Calculated properties

r2SCAN+U run on rhombohedral Ag2MgMnCl6 (R3) finished: CBM effective mass = 0.36 mₑ
r2SCAN+U run on rhombohedral Co2MnFe3(PO4)6 (R3) finished: CBM effective mass = 22.00 mₑ
r2SCAN+rVV10 run on triclinic C18H13Cl2NO3 (P-1) finished: CBM effective mass = 5.60 mₑ
r2SCAN run on trigonal Ba5Pt2O9 (P321) finished: CBM effective mass = 6.10 mₑ
r2SCAN+rVV10 run on orthorhombic ordered K0.75Na0.25Se (Immm) finished: CBM effective mass = 0.38 mₑ
r2SCAN+rVV10 run on K4Ac3US8 (R-3m) finished: CBM effective mass = 0.63 mₑ
r2SCAN run on orthorhombic BaTi2O5 (Pnma) finished: CBM effective mass = 2.20 mₑ
r2SCAN+rVV10 run on hexagonal ordered W0.25Mo0.75SeS (P-6m2) finished: CBM effective mass = 0.64 mₑ